Simulation summary

formula & space group & case & theory & remark & EA [eV] & experimental value \\
\hline
WMoS4 & - & neutral Mo vacancy in a sheet, 36-atom cell & hybrid DFT (HSE06) & - & 5.46 & - \\
3R-GaSe & - & two-dimensional structure, 3L & vdW-DF & doubtful & 4.07 & GaSe (phase not stated): electron affinity 3.35 eV \\
Bi₂Sb₂Se₃Te₃ & #12 & two-dimensional structure, 1 ML & hybrid DFT (HSE06) & - & 4.44 & - \\
(112̄0) ilmenite-type LiNbO₃ surface & - & 10.4 Å thick film & DFT-PBE & - & 3.28 & LiNbO3 (R3c): electron affinity 1.5 eV \\
CdTeMoO₆ & #113 & two-dimensional structure, 2L & rev-vdW-DF2 & - & 5.17 & - \\
WMoS₃Se & #6 & two-dimensional structure, 1 ML & vdW-DF-cx & doubtful & 4.15 & - \\
InAlN2 & I-42d & (110) surface, 10.0 Å film & DFT-PBEsol & - & 4.36 & - \\
(100) BaLaGaO₄ surface & #107 & 7.9 Å thick film & DFT-PBE & - & 2.30 & - \\